DFT results

Zn2SnO4 in Pnma | r2SCAN meta-GGA | cell volume per atom: 14 Å3/atom
LiMgAlSe3 in Cm | r2SCAN meta-GGA | cell volume per atom: 24 Å3/atom
TcIn32As7P24 in P1 | r2SCAN+rVV10 | volumetric mass density: 5.06 g cm⁻³ | ΔE vs. competing phases: 72 meV atom⁻¹ | E_coh: 3.37 eV/atom
AgBiW2O8 in C2/m | r2SCAN meta-GGA | formation energy from the elements: -1.9 eV/atom
CoNbO4 in C2/m | r2SCAN meta-GGA | formation energy from the elements: -2.2 eV/atom
Sr2GaTaO6 in P4/mbm | HSE06 hybrid DFT | formation energy from the elements: -2.8 eV/atom
Sc2SiSe in I41/amd | r2SCAN meta-GGA | shear modulus μ: 54 GPa | Young's modulus E: 132 GPa
MgPd2 in Pnma | RPBE | ΔE_O (RPBE): 0.48 eV | ΔE_ads(CO) at the RPBE level: -1.44 eV | DFT-RPBE adsorption energy of atomic oxygen minus that of CO: 1.918 eV
La2Pt6Al in P-3m1 | r2SCAN meta-GGA | cell volume per atom: 19 Å3/atom
Y3NiPt (001) surface in P21/m, no spin | r2SCAN meta-GGA | E_vac − EF: 2.9 eV
Ti2CSb (10-11) surface in P63/mmc | DFT (PBEsol) | surface energy per unit area: 1.6 J/m²
B31AsN32 in Imm2 | HSE06+D3 | cell volume per atom: 9 Å3/atom
WCd11As24 (110) surface in C222 | r2SCAN+rVV10 | surface energy per unit area: 0.5 J/m²
Zn3As2O6 in Pbam | r2SCAN meta-GGA | formation energy from the elements: -1.5 eV/atom
BaLaBi2S6 in P21/c | HSE06 hybrid DFT | calculated band gap Eg: 1.3 eV
MnFeAl in P63/mmc | r2SCAN meta-GGA | maximum local magnetic moment: 3.48 μ_B | μ0M: 1.73 T | absolute value of the spin polarization at EF: 40 % | energy advantage of parallel spin alignment over the best alternative arrangement: 27 meV per magnetic atom
Lu3AlO6 in R-3 | DD-RSH-CAM with spin-orbit coupling | calculated band gap Eg: 7.6 eV
Ba2Rh3 in Cmce | r2SCAN meta-GGA | volumetric mass density: 7.94 g cm⁻³ | ΔE vs. competing phases: -22 meV atom⁻¹ | E_coh: 4.28 eV/atom | DOS at the Fermi level: 0.58 per eV per atom
PtCdSi in Pnma | r2SCAN meta-GGA | volumetric mass density: 10.95 g cm⁻³ | ΔE vs. competing phases: 117 meV atom⁻¹ | E_coh: 4.16 eV/atom | DOS at the Fermi level: 0.28 per eV per atom
Cu2CdSiTeSe3 (001) surface in Cm | r2SCAN+rVV10 (remark: from the mean of two faces 0.3 eV apart) | χ (semilocal DFT): 4.04 eV | ionization potential (semilocal DFT): 4.75 eV
Mg5Rh3 in P4/mmm | r2SCAN+rVV10 | shear modulus μ: 48 GPa | Young's modulus E: 121 GPa
LuTe in P63/mmc | r2SCAN+rVV10 | formation energy from the elements: -1.3 eV/atom
MgRuGa in Cmcm | r2SCAN meta-GGA | cell volume per atom: 16 Å3/atom
NaGa(SeO4)2 in C2/m | HSE06 hybrid DFT | calculated lowest direct bandgap: 5.02 eV